Computed values

Compound, Symmetry, System, Theory, Result
Pt5InSi, P4/mmm, -, DFT-r2SCAN, percent expansion of the a axis for 1% volume expansion 0.31; percent change in lattice parameter c per 1% change in volume 0.37
Zr2NiRuSb2, I-42d, p-type conduction, HSE06 + spin-orbit coupling, maximum power factor per unit relaxation time (PF/τ) at room temperature 21 ×10¹⁰ W/(m K² s); maximum power factor per unit relaxation time (PF/τ) at 600 K 53 ×10¹⁰ W/(m K² s); maximum power factor per unit relaxation time (PF/τ) at 900 K 76 ×10¹⁰ W/(m K² s)